First-principles data

formula & symmetry & method & remark & result \\
\hline
Pd$_3$AuY$_2$ & #99 & HISS & doubtful & electronic DOS in a window of about ±0.2 eV centered on the Fermi energy 0.297 states/eV per atom \\
Nb$_3$ZrSi$_2$ & #42 & PBEsol & - & electronic DOS in a window of about ±0.2 eV centered on the Fermi energy 0.668 states/eV per atom \\
CaCoNiGe2 & P42/mmc & r²SCAN & - & electronic DOS in a window of about ±0.2 eV centered on the Fermi energy 0.426 states/eV per atom; spin polarisation of the electronic states near the Fermi level 24.64 %; largest on-site spin moment 1.079 Bohr magnetons \\
Mo2ReS3Se3 & Cm & HSE06+D3(BJ) & - & electronic DOS in a window of about ±0.2 eV centered on the Fermi energy 0.267 states/eV per atom \\